Simulation summary

optB88-vdW//rev-vdW-DF2 gives adsorbed CHCHCHCHCHC on Ni(111) (remark: the same calculation in rev-vdW-DF2 missed its lab check) a formation energy (against CH4(g) and H2(g)) of 6.12 eV.
RPBE on rescaled rev-vdW-DF2 geometries predicts that interstitial nitrogen just below the silicon-terminated (112) surface of tetragonal MoSi2 (N in its lowest-energy position at 2.15–4.3 Å depth, 1.2 atoms nm⁻²) (remark: the same calculation in rev-vdW-DF2 missed its lab check on pure metals) has an absorption energy (N taken from gaseous NH3 minus 3/2 H2, negative if exothermic) of 3.22 eV and an energy relative to N on the surface of 2.93 eV.
HSE06 on r2SCAN geometries gives a hydroxyl's H at interstitial H (charge -1; with two electrons trapped on metals) in a-InGaZnO4 (low density, 5.24 g/cc) (remark: such values missed their lab check, which had only other elements; a learned potential made the glass; some sites may ionize in a larger cell; some sites aren't minima in HSE06; most sites include a lasting rearrangement of the glass; most sites are probably less stable than at charge +1) a size of the quadrupole coupling C_Q of ²H (mean over the 3 sites where its O is bonded to 3 In) of 0.258 MHz, a size of the quadrupole coupling C_Q of ²H (mean over the 6 sites where its O is bonded to 1 In and 1 Ga) of 0.241 MHz, a size of the quadrupole coupling C_Q of ²H (mean over the 6 sites where its O is bonded to 1 In and 1 Zn) of 0.288 MHz and a size of the quadrupole coupling C_Q of ²H (mean over the 3 sites where its O is bonded to 1 In and 2 Zn) of 0.269 MHz.
r2SCAN+rVV10 gives a regular Si-O bond near the interface of HfO2/SiO2 on Si(001) (1.7 Å into the amorphous SiO2 from interface 1, the upper (001) face of Si against SiO2, total charge 0, reaction: among the atoms of Si-O + H2O, a step that breaks Hf-O and O-H and forms O-H and Si-O) (remark: one path at one site in one model; a more direct path may be much lower; not checked against measurements) an energy of the transition state relative to the neutral site alone and H2O in the gas of 1.16 eV.
RPBE//rev-vdW-DF2 predicts that breakdown of CCHC(C)O already adsorbed on ruthenium (10-11) into CHC* and CCO* has an activation barrier from the adsorbed reactant of 0.81 eV.
scalar-relativistic Hartree-Fock gives the Fe–Bi pair (neutral atoms, isolated) (lowest-energy state found, zero impact parameter, as a function of c.m. collision energy) (remark: not checked against measurements; lacks spin-orbit coupling, which matters here) a distance of closest approach (at 1 eV) of 2.356 Å, a distance of closest approach (at 3 eV) of 2.099 Å, a distance of closest approach (at 10 eV) of 1.777 Å, a distance of closest approach (at 30 eV) of 1.484 Å, a distance of closest approach (at 100 eV) of 1.178 Å and a distance of closest approach (at 300 eV) of 0.910 Å.
transition-state theory on rev-vdW-DF2//r2SCAN+rVV10 predicts that trimethylamine adsorbed on amorphous Al2O3 surface with an OH density of 7.2 nm⁻² (in-plane cell area 1.11 nm²) (remark: not checked against measurements; one patch of a glass that a learned potential made; the slab has a lower form) has a Arrhenius activation energy of molecular desorption (250 °C) of 1.14 eV, a log10 of the rate constant of molecular desorption in s⁻¹ (150 °C) of 3.8, a log10 of the rate constant of molecular desorption in s⁻¹ (250 °C) of 6.4, a log10 of the rate constant of molecular desorption in s⁻¹ (350 °C) of 8.2 and a log10 of the rate constant of molecular desorption in s⁻¹ (450 °C) of 9.4.
ωB97M-V/SMD//B3LYP-D4 predicts that the aqueous reaction with reactants H2O2 and SiH2(GeH3)2 and products H2O and SiH(OH)(GeH3)2 (undissociated solutes at 1 mol L⁻¹ in pure water, no explicit solvent molecules) (remark: checked against only a few measurements) has a Gibbs energy of reaction at 25 °C of -401.6 kJ/mol and an electronic energy of reaction of -418.6 kJ/mol.
GGA-PBEsol gives anatase TiO2 with 2 Er for Ti and 1 O vacancy in 12 formula units (lowest arrangement found, stress-free, space group P1, the ideal anatase cell's axes a ≤ b, single domain at 0 K and fixed strain) (remark: the same calculation in r2SCAN+rVV10 missed its lab check; the cell is polar, so this may be a frozen ferroelectric's response) a lowest principal static permittivity of 20.7, a middle principal static permittivity of 31.0 and a highest principal static permittivity of 55.1.
ωB97X-D3(BJ) gives gaseous InMeF(dmp)⁺ (doublet, cation of: (3-dimethylaminopropyl)fluoro(methyl)indium) a shortest In-C distance (center to ligand) of 2.103 Å, a longest In-C distance (center to ligand) of 2.515 Å, a In-F distance of 1.942 Å, a In-N distance of 2.233 Å, a C-In-C angle of 112 degrees and a smallest C-In-F angle of 90 degrees.
r2SCAN meta-GGA predicts that an O atom (bonded to 1 In and 3 Zn at 1.95 to 2.19 Å) in a-In–Ga–Zn–O with cation ratio In:Ga:Zn = 5:1:6 (sample 4, generated by quenching, no defect introduced) (remark: such values missed their lab check; a learned potential made the glass) has a quadrupole coupling C_Q of ¹⁷O of -1.83 MHz and a field-gradient asymmetry η of 0.78.
rev-vdW-DF2//r2SCAN+rVV10 gives SiCl4 on GaN(0001), top Ga atoms three-quarters OH-terminated and one-quarter H2O-terminated (0.95 intact molecules per nm²) (remark: not checked against measurements; partly dissociated, with a bond stretched by over 18%; the slab has an unscreened polarization field; the surface is metastable, as it has a lower form; at best metastable, as a reacted form is lower in r2SCAN+rVV10; a bond of the surface opens) an adsorption energy (negative if bound) of -0.61 eV.
optB88-vdW//rev-vdW-DF2 predicts that the dissociation of Al(Me-amd)(CH3)* into Al(Me-amd)* and CH3* on Al/Co-terminated CoAl(110) (Me-amd: N,N'-dimethylacetamidinate) (remark: this method puts whole depositions too far uphill) has a reaction energy (each species adsorbed separately) of -0.15 eV.
r2SCAN-D4//PBE0-D3(BJ) gives the gas-phase reaction ZnCl2(NCMe) → ZnCl2 + MeCN (NCMe: acetonitrile) (remark: not checked against measurements) a bond dissociation enthalpy at 298 K of 60.7 kJ/mol.
harmonic transition-state theory on rev-vdW-DF2 gives the reaction Al(acac)(CH3)* → Al(acac)* + CH3* on Al/Sc-terminated Al3Sc(111) (acac: acetylacetonate) (remark: this method missed its lab check on barriers) a log10 of the forward rate constant in s⁻¹ (200 °C) of 1.6, a log10 of the forward rate constant in s⁻¹ (300 °C) of 3.7, a log10 of the forward rate constant in s⁻¹ (400 °C) of 5.1 and a log10 of the backward rate constant in s⁻¹ (300 °C, per site at unit coverages) of 7.6.
LAK on r2SCAN geometries gives a Zn atom (with a share of the trapped electrons; neighbours O at 2.00, 2.01 and 2.04 Å; nearest metal Zn at 2.59 Å; 1.8 Å from the defect) at an O vacancy (charge 0; the missing O was bonded to 1 In and 3 Zn; nearest metals Zn at 1.4 Å, Zn at 1.8 Å, Zn at 1.9 Å, In at 2.3 Å and Zn at 3.0 Å) in amorphous In-Zn mixed oxide with a molar In-to-Zn ratio of 1:1 (remark: such values missed their lab check; a learned potential made the glass) a quadrupole coupling C_Q of ⁶⁷Zn of 19.2 MHz and a field-gradient asymmetry η of 0.53.